Computed values

We ran PBE0-D3(BJ)/SMD//B3LYP-D4 on the aqueous cleavage of the Si-C bond of Si(OH)3-CH2Cl (a cluster model of a low-k film, as made or after a plasma) by HF2⁻ (3 further explicit waters, etchant at 1 mol/L, associative path) (remark: this method missed its lab check) and found that its Gibbs energy of the reactant complex relative to the separated reactants (25 °C) is 4.0 kJ/mol, its Gibbs energy of the first transition state relative to the separated reactants (Si-F forms and H transfer, 25 °C) is 54.5 kJ/mol, its Gibbs energy of the intermediate relative to the separated reactants (adduct, 25 °C) is 37.5 kJ/mol, its Gibbs energy of the second transition state relative to the separated reactants (Si-C breaks and 3 H transfers, 25 °C) is 129.2 kJ/mol and its Gibbs energy of the product complex relative to the separated reactants (25 °C) is -89.7 kJ/mol.